Simulation summary

According to r2SCAN, NiAu5 (C2/m, #12) has an E_form of 0.1 eV/atom.
According to HSE06, BaY(BO3)2 (R-3, #148) has a calculated single-spin-channel band gap of 7.10 eV.
According to r²SCAN+U, CaAc3Mn4O12 (Amm2, #38) has an atomic volume of 12 A^3/atom.
At the r²SCAN+rVV10 level, Rb2PbSnSb2 (P3m1, #156) shows an in-plane (ab) electron effective mass of 0.15 m₀ and an electron mass parallel to the c-axis of 0.25 m₀.
At the r2SCAN level, BaPd6Ge4 (P-6m2) shows a plasma energy of 3.52 eV, a Fermi-surface rms average of vF of 4.64 ×10⁵ m/s, a product of electrical resistivity ρ and carrier mean free path λ of 19.7 ×10⁻¹⁶ Ω m², a ħω_p,min of 2.75 eV, a ħω_p (max) of 4.69 eV and an electrical resistivity times electron mean free path (ρ·λ) for transport along the best axis of 11.9 ×10⁻¹⁶ Ω m².
According to r2SCAN, Ca3Ga3Sn2O12 (Ia-3d) has a shear modulus G of 50.6 GPa, a modulus of elasticity in tension of 134 GPa, a Poisson's ratio σ of 0.33, a ρ_calc of 5.05 g/cm³, a bulk modulus B of 129 GPa and a universal elastic anisotropy (AU) of 0.08.
At the r²SCAN+rVV10 level, Tl3USb2Se6 (C2/m, #12) shows a calculated E_gap of 0.0 eV.
According to r2SCAN, V2CSb (R-3m, #166) has a ħω_p (intraband, unscreened) of 4.02 eV, a lowest unscreened intraband plasma energy over electric-field directions of 1.76 eV, an energy of the lowest-lying plasmon of 17.45 eV, a Q_LSP (−ε′/ε″) at 633 nm of 0.35, a solar-weighted absorptance of an optically thick sample of 38 % and a visible light transmittance of a 10 nm film of 24 %.